First-principles data

When the surface step Si3H8* → SiH3SiH2* + SiH3* on Si-terminated tetragonal WSi2(112) with a preadsorbed Si coverage of 14.5 nm⁻² (in-plane cell area 1.24 nm²) is calculated with harmonic transition-state theory on r2SCAN+rVV10//rev-vdW-DF2 (remark: the same calculation in rev-vdW-DF2 missed its lab check on clean surfaces' barriers; the layer rearranges into a lower form than its reference; the search may have missed a lower arrangement of the layer), the log10 of the reaction probability per gas-surface collision at 300 °C is -6.5.